DFT results

Within rMS-RPBEl, InMg2Rh3 in P4/mmm (remark: doubtful: it includes the strain energy of another functional's geometry) is found to have a formation energy from the elements of -0.46 eV per atom.
Within GGA-PBEsol, CuPdPtCo2Si in Pmm2 (periodic 3/3 multilayer) is found to have a formation energy from the elements of 0.04 eV per atom.
Within GGA-PBEsol, Cr8NbTaHf2 in P-4m2 (periodic 2/2 multilayer) is found to have a formation energy from the elements of -0.10 eV per atom.
Hf2Ru2SiGe in P-6m2 (2 + 2 superlattice) was studied in AM05, where its formation energy from the elements equals -0.66 eV per atom.
CoMnN2 in P-4m2 (periodic 1/1 multilayer) was studied in LDA (remark: doubtful: it includes the strain energy of another functional's geometry), where its formation energy from the elements equals -0.69 eV per atom.
Within PET-MAD-S 1.6 (machine-learned potential), Al2PtIr in R-3m (periodic 4/4 multilayer) is found to have a formation energy from the elements of -1.00 eV per atom.
ZrBaAs2 in P6_3/mmc was studied in TM, where its formation energy from the elements equals -1.17 eV per atom.
Within vdW-DF-C09, MgCdZn2Se4 in Pmm2 (remark: doubtful: it includes the strain energy of another functional's geometry) is found to have a formation energy from the elements of -0.74 eV per atom.
Al2SeS in Cmmm (1 + 1 superlattice) was studied in rSCAN (remark: doubtful: it includes the strain energy of another functional's geometry), where its formation energy from the elements equals -0.72 eV per atom.
Sr4Ag4AsPBi2 in P3m1 (periodic 1/1 multilayer) was studied in LDA (remark: doubtful: it includes the strain energy of another functional's geometry), where its formation energy from the elements equals -0.68 eV per atom.
Within r²SCAN, Ag2BaSbAs in I4mm (periodic 3/3 multilayer) is found to have a formation energy from the elements of -0.57 eV per atom.
Hf2Ru in P4/mmm was studied in PET-OMAD-S (machine-learned potential), where its formation energy from the elements equals -0.48 eV per atom.
Within GGA-PBEsol, Bi2SnGaAl in P4/mmm (periodic 2/2 multilayer) is found to have a formation energy from the elements of 0.13 eV per atom.
VGa2PO8 in P-4 (periodic 1/1 multilayer) was studied in r²SCAN, where its formation energy from the elements equals -2.32 eV per atom.
Within HSE, Pt3Al3Ti2 in R-3m (periodic 1/1 multilayer) is found to have a formation energy from the elements of -0.87 eV per atom.
Within r²SCAN, BaMgSbH in P4/nmm is found to have a formation energy from the elements of -0.88 eV per atom.
ZrSrN2 in R-3m was studied in LDA (remark: doubtful: it includes the strain energy of another functional's geometry), where its formation energy from the elements equals -1.70 eV per atom.
Ti3Ge in Cmcm was studied in WC, where its formation energy from the elements equals -0.47 eV per atom.
Hf2ZrSe in Cmcm was studied in MACE-MPA-0 (machine-learned potential), where its formation energy from the elements equals -0.61 eV per atom.
SnZr3 in P6_3/mmc was studied in MACE-MPA-0 (machine-learned potential), where its formation energy from the elements equals -0.38 eV per atom.
Within HSE, PtIrNb2Si2 in Pmc2_1 (periodic 1/1 multilayer) is found to have a formation energy from the elements of -1.00 eV per atom.
Within HSE, Al2K2SeS3 in Cm is found to have a formation energy from the elements of -1.24 eV per atom.
HfZrCN in P-6m2 (2 + 2 superlattice) was studied in HSE (remark: doubtful: it includes the strain energy of another functional's geometry), where its formation energy from the elements equals -1.47 eV per atom.
SnNi6Sb in R-3m (periodic 2/2 multilayer) was studied in r²SCAN, where its formation energy from the elements equals -0.13 eV per atom.